Calculated properties

Calculations on PdF2 [Pa-3] with r2SCAN meta-GGA yield an n-type DOS effective mass of 3.0 mₑ, an effective density of states in the conduction band at 300 K of 1.3e+20 per cm³, an energy difference from the first conduction band to the next with the same spin of 0.13 eV, an effective mass of holes of 1.8 mₑ, a m*$_{DOS}$,h of 1.9 mₑ and a VB effective density of states at 300 K of 6.7e+19 per cm³. With r²SCAN+rVV10, we obtain for Br$_{6}$GaRbTh [P$\bar{3}$1c] a formation energy per atom of -1.63 eV/atom. With r2SCAN meta-GGA, we obtain for Al$_{6}$Co$_{5}$Ru [Cmmm] (remark: With all its spins parallel, the crystal lies 1.7 meV per spin above this order in r2SCAN, which is far less than in the model. So its spins don't follow the model, and none of these values can be relied on) a molecular-field ordering temperature of 118 K, a Curie-Weiss temperature θ$_{CW}$ of -65 K, a spin wave (SW) bandwidth W$_{SW}$ of 198 meV and a highest magnon speed of 53 km/s. Calculations on anti-Ruddlesden-Popper Ba$_{4}$OSb$_{2}$ [I4/mmm] with HSE06 hybrid DFT yield a computed smallest direct gap of 1.16 eV, a computed E$_{g}$ (with SOC) of 0.95 eV and a computed smallest same-k valence-to-conduction gap with SOC of 0.95 eV. Calculations on Y2IrAu [P4/mmm] with r2SCAN meta-GGA yield a spectral position of the reflectivity minimum of 430 nm and a reflectivity at the dip wavelength of 33 %. With r2SCAN meta-GGA, we obtain for Ag$_{2}$ZnZr [P4mm] a V/N of 17.8 A^3/atom. Calculations on Ni$_{3}$Zn [Cmmm] with r2SCAN meta-GGA yield a reflectivity at 450 nm of 59 %, a reflectivity at 550 nm of 64 %, a reflectivity at 633 nm of 66 % and a reflectivity at 650 nm of 66 %. With HSE06 hybrid DFT, we obtain for Ni$_{3}$RuSi$_{2}$ [Pmc2$_{1}$] a computed band gap of 0.00 eV. With r2SCAN meta-GGA, we obtain for Mg3Cu2Ga3 [Cmcm] an average Bader volume of Mg of 6.7 Å3, an average Bader volume of Cu of 20.8 Å3 and an average Bader volume of Ga of 24.7 Å3. Calculations on K$_{2}$NiS$_{4}$Ti [C2/c] with HSE06 hybrid DFT yield a computed band gap of 2.41 eV. Calculations on F$_{6}$ITl [R$\bar{3}$m] with r2SCAN meta-GGA yield a convex hull distance ΔE$_{hull}$ of 61 meV/atom, a cohesive energy of 2.79 eV/atom, a ρ of 5.23 g/cm3 and a formation enthalpy with spin-orbit coupling of -1.671 eV/atom. Calculations on CCo$_{2}$CrZn [P4/mmm] with r2SCAN meta-GGA yield a distance between the nearest cobalt and carbon atoms of 1.88 Å, a distance between the nearest chromium and carbon atoms of 1.93 Å and a distance between the nearest chromium and zinc atoms of 2.66 Å. With r2SCAN meta-GGA, we obtain for AgRhS$_{2}$ [P3m1] a distance between the nearest rhodium and sulfur atoms of 2.34 Å and a distance between the nearest silver and sulfur atoms of 2.43 Å. Calculations on AgCl$_{4}$F [C2/c] with r²SCAN+rVV10 yield a smallest chlorine–chlorine separation d$_{min}$ of 2.06 Å, a distance between the nearest chlorine and fluorine atoms of 2.29 Å and a distance between the nearest silver and fluorine atoms of 2.30 Å. With HSE06 hybrid DFT, we obtain for AgN2Br [Amm2] a computed smallest direct gap of 3.31 eV and a computed E$_{g}$ (with SOC) of 3.30 eV. With r²SCAN+U+rVV10, we obtain for Cl$_{5}$MnRb$_{2}$ [I4mm] a band gap pressure coefficient of -28.6 meV/GPa, a computed volume deformation potential of the band gap a$_{V}$ of 0.47 eV, a computed direct-gap volume deformation potential a$_{V}$ of -0.03 eV, a d ln M/d ln V of 0.07 and a bulk modulus (K) of 16.5 GPa.